Computed values

| Compound | Symmetry | System | Theory | Remark | Result |
|---|---|---|---|---|---|
| Ti4Cd2O | C2/m | (20-1) surface | r2SCAN | - | specific surface energy 1.73 J/m2 |
| ordered Hf0.25Zr0.75N | R-3m | - | r2SCAN | - | volume 11.9 Å3/atom |
| MnCoAl5 | Cmcm | - | r2SCAN | - | weighted surface energy of the Wulff shape 1.562 J/m2; area fraction of the dominant facet family in the Wulff shape 22 %; particle flatness (Wulff model) 1.01; particle elongation (Gibbs–Wulff construction) 1.1; sphericity of the Wulff shape 0.96; formation energy of a 5 nm nanoparticle -0.140 eV atom⁻¹ |
| Mg2RhCu3 | R-3m | - | r2SCAN | - | ρ_calc 6.56 g/cc; energy relative to the most stable decomposition products 14 meV per atom; cohesive energy of the solid 3.64 eV atom⁻¹; density of states at the Fermi energy 0.41 per eV per atom |
| CaTa4O11 | P6322 | - | an optimally tuned hybrid (PBE-based, with a spin-orbit correction) | - | calculated lowest direct band gap minus fundamental band gap from the optimally tuned hybrid 0.16 eV |
| Y2GeTe4 | Fd-3m | - | the study of doping limits (r²SCAN+rVV10, against HSE06's band edges) | - | n-type doping limit below the CBM 0.89 eV; p-type doping limit relative to the valence band maximum -0.39 eV |
| Pr2Ti3O8Br2 | Pbcn | - | r2SCAN | 4f levels left out | calculated electronic band gap 3.05 eV |
| NaCaPd2Si | C2 | - | r2SCAN | - | ρ_calc 4.90 g/cc; energy relative to the most stable decomposition products 58 meV per atom; cohesive energy of the solid 3.83 eV atom⁻¹; density of states at the Fermi energy 0.33 per eV per atom |
| ZnInGaO4 | Imma | - | r2SCAN | - | volume 11.5 Å3/atom |
| ScCrC2 | Pnma | - | r2SCAN | - | formation energy from the elements -0.29 eV atom⁻¹ |
| Y3GaS6 | Cmc21 | - | r2SCAN | - | ρ_calc 3.83 g/cc; energy relative to the most stable decomposition products -7 meV per atom; cohesive energy of the solid 5.30 eV atom⁻¹ |
| Bi2MgTiO6 | R3 | - | HSE06 with spin-orbit coupling | - | offset of the lowest direct bandgap above the fundamental bandgap (HSE06 hybrid functional with spin–orbit interaction) 0.07 eV; HSE06 energy gap without minus with spin-orbit interaction 0.35 eV |
| BaTa2O6 | Pbam | - | a search for surface states (r²SCAN) | may differ on a face or cut of like energy | calculated extent of unoccupied surface states into the band gap 0.08 eV; calculated in-gap extent of occupied surface states above the bulk VBM 0.06 eV; calculated energy range of the band gap covered by surface states 0.14 eV |
| Tm2Ni2In (010) | Cmmm | - | learned potential, on a structure that it relaxed and DFT didn't | - | adsorption energy of CO predicted by a machine-learned interatomic potential on its own optimized structure, with no DFT optimization -1.72 eV |
| IrB2 | Pmmn | dilute Co solute | PBEsol | - | Co solution energy E_sol -0.70 eV; Co dissolution enthalpy under solute-saturated conditions 0.26 eV; Co solute misfit volume ΔV -4.9 Å^3 |
| PrNi2Bi2 (112) | P4/nmm | no spin | r2SCAN | - | specific surface energy 0.74 J/m2 |